Computed values

Cd3Se2Te (Imm2, no. 44), (010) face, d_slab = 13.2 Å; LDA; ionization energy 5.48 eV
RbCdInCl6 (P312, no. 149), (11-20) face, d_slab = 10.0 Å; HISS; ionization energy 8.88 eV
Al2CO (aluminum monoxycarbide) (I-42d, no. 122), (110) face, d_slab = 6.2 Å; rVV10; ionization energy 5.40 eV
BaSrSi (F-43m, no. 216), (110) face, d_slab = 10.9 Å; GGA-PBEsol; ionization energy 2.63 eV